DFT results

[harmonic transition-state theory on rev-vdW-DF2] dissociation of adsorbed MoOCl4 into adsorbed MoCl4 and O on Al-precovered Mo(321) (5.4 Al atoms per nm²), simulation cell of 1.11 nm² in the surface plane (remark: this method missed its lab check on clean surfaces' barriers; may be too fast, as any rise to the separated fragments isn't counted): log10 of the reactive uptake coefficient per gas-surface collision at T = 300 °C = 0.0
[harmonic transition-state theory on rev-vdW-DF2] the reaction HCOOH* → HCOO* + H* on Ru(10-15) precovered with 2.4 Me-amd per nm², 1.69 nm² cell, Me-amd: N,N'-dimethylacetamidinate (remark: this method missed its lab check on clean surfaces' barriers; any barrier to entering the layer is left out): log₁₀ of the reaction probability per gas-surface collision at 300 °C, without blocking by the layer = 0.0